Calculated properties

| Compound | Symmetry | Case | Method | Remark | Result |
|---|---|---|---|---|---|
| Mn2IrRh2PtGa2 | P-4m2 | - | WC | - | density of states within about 0.4 eV of the Fermi energy 0.401 states/eV per atom; spin polarization near EF 33.11 %; largest local spin magnetic moment μ_spin 3.554 μB |
| Mo2V5Nb | No. 139 | neutral Nb antisite on the vanadium site (next to 8 V), 32-atom cell | r2SCAN | - | density of states within about 0.4 eV of the Fermi energy 1.257 states/eV per atom |
| ZnPt3Ca2 | No. 166 | neutral H interstitial, 24-atom cell | vdW-DF3-opt2 | - | density of states within about 0.4 eV of the Fermi energy 0.344 states/eV per atom |
| 2H-NbS2 | - | Ir atom occupying a Nb lattice site, 1 in 8 | LDA | doubtful: the cells may differ in a second way, such as a distortion that only some of them made, so their differences needn't come from the stated change | density of states within about 0.4 eV of the Fermi energy 0.404 states/eV per atom |
| Zn2AgSc | No. 216 | - | vdW-DF3-opt1 | - | density of states within about 0.4 eV of the Fermi energy 0.431 states/eV per atom |
| ZnPd4Ba2As3 | No. 115 | neutral Zn antisite on the As site (5-fold site), 30-atom cell | HSE06 | - | density of states within about 0.4 eV of the Fermi energy 0.340 states/eV per atom |
| CuAgMg | No. 129 | Fe atom occupying a Cu lattice site, 1 in 8 | r2SCAN | - | density of states within about 0.4 eV of the Fermi energy 0.322 states/eV per atom; spin polarization near EF -17.21 %; cell spin magnetic moment 2.818 μB; largest local spin magnetic moment μ_spin 3.050 μB |
| Pt7Cr | No. 225 | - | HSE12 | - | density of states within about 0.4 eV of the Fermi energy 0.640 states/eV per atom; largest local spin magnetic moment μ_spin 3.826 μB |
| NbTiCAs | No. 187 | - | PBEsol | - | density of states within about 0.4 eV of the Fermi energy 0.359 states/eV per atom |
| GaTa4C3 | No. 194 | Si atom occupying a Ga lattice site, 16.7% Si | BEEF-vdW | - | density of states within about 0.4 eV of the Fermi energy 0.324 states/eV per atom |
| Sc5N4 | No. 166 | neutral vacancy on the N sublattice (site 1 of 2), 36-atom cell | PBEsol | - | density of states within about 0.4 eV of the Fermi energy 0.362 states/eV per atom |
| AuTi4C2Sb | No. 187 | neutral Au antisite on the Sb site, 32-atom cell | PBEsol | - | density of states within about 0.4 eV of the Fermi energy 0.614 states/eV per atom |
| AuNb2Ti5 | No. 139 | neutral vacancy on the Ti sublattice (next to 2 Au, 4 Nb and 2 Ti), 32-atom cell | PBEsol | - | density of states within about 0.4 eV of the Fermi energy 1.373 states/eV per atom |
| Mo3NbTi4C4 | No. 160 | neutral Nb antisite on the Mo site, 24-atom cell | r2SCAN | - | density of states within about 0.4 eV of the Fermi energy 0.736 states/eV per atom |
| ordered In0.6Al0.4As | No. 12 | neutral vacancy on the In sublattice (site 2 of 2), 30-atom cell | r²SCAN+rVV10 | - | density of states within about 0.4 eV of the Fermi energy 0.468 states/eV per atom |
| Al3Ir | No. 194 | - | v2-sregTM | - | density of states within about 0.4 eV of the Fermi energy 0.221 states/eV per atom |